First-principles data

According to optB88-vdW//rev-vdW-DF2, atomic Ni adsorbed on Al-terminated NiAl(100) (remark: the same calculation in rev-vdW-DF2 missed its lab check) has a formation energy (against Ni(s)) of -0.28 eV. According to PBEsol on HSE06 geometries, Cr on Mg's site in MgO in Fm-3m (charge 0, spin 2, about D4h symmetry, nucleus: Mg with 6 O at 2.05 to 2.11 Å, 4.23 Å from the atom with the most spin, mean of 4 alike) (remark: the isotropic part lacks core polarization) has an isotropic ²⁵Mg hyperfine coupling a of -0.80 MHz and an axial ²⁵Mg hyperfine coupling b (A∥ = a + 2b) of -0.09 MHz. According to r2SCAN+rVV10, a neutral Ga atom on Si's site in clean strained-Si (001) surface (2×1, −3.0% in-plane strain) (slab model with a 2.22 nm² lateral cell) has a mean length of the Ga atom's bonds to the host (in the sixth atomic layer) of 2.35 Å and a mean length of the Ga atom's bonds to the host (in the ninth atomic layer) of 2.35 Å. At the r2SCAN-D4//ωB97X-D3(BJ) level, the gas-phase ion-pair formation e⁻ + Si(OMe)3(dmae) → Si(OMe)3⁻ + dmae⁺ (rearranged) + e⁻ (dmae: 2-dimethylaminoethoxo) (remark: not checked against measurements) shows a thermochemical threshold energy at 0 K of 8.63 eV. At the r2SCAN level, an In atom (bonded to 5 O; to 4 O without the defect; 3.71 Å from the defect) at an O vacancy with one H 2.6 Å away (charge -1; as H on metal; the missing O was bonded to 2 In and 1 Ga; the metals nearest to the vacant site are In at 1.4 Å, In at 1.9 Å, Ga at 2.2 Å, In at 3.4 Å and In at 3.4 Å) in amorphous ternary oxide containing indium and gallium in a mole ratio of 2 to 1 (remark: not checked against measurements; a learned potential made the glass; metals trap two of the electrons, and in HSE06 such forms are almost never as stable as charge +1; without the cell's charged background, about 0.2 eV higher per unit of positive charge; with the core hole its sign may differ) shows an initial-state In 1s binding-energy shift (relative to its element's mean in the defect-free film) of -0.32 eV and an initial-state In 1s binding-energy shift (relative to the same atom without the defect) of -0.46 eV. According to HSE06 on r2SCAN+rVV10 geometries, polar orthorhombic (Pca21) ZrO2 with Ti on 12.5% of the cation sites ((001) film at -2% biaxial strain, one quasi-random Zr28Ti4O64 cell, uniform polarization reversal through the tetragonal structure) (remark: not checked against measurements) has a switching barrier of 46.9 meV per formula unit. At the r2SCAN with semicore states level, an In atom (bonded to 4 O at 2.00 to 2.13 Å) in amorphous 5:1:3 indium-gallium-zinc oxide (melt-quench model no. 5, without defects) (remark: such values missed their lab check, which had only other elements; a learned potential made the glass) shows a quadrupole coupling C_Q of ¹¹⁵In of 213 MHz. At the r2SCAN+rVV10 level, F-for-OH exchanged Si(111) (5.2 per nm²) starting from one OH on every top Si (periodic surface cell, 1.15 nm² in area) (remark: this method missed its lab check on level shifts) shows a shift of the vacuum level from the unmodified surface (against the potential deep in the slab) of 1.34 eV.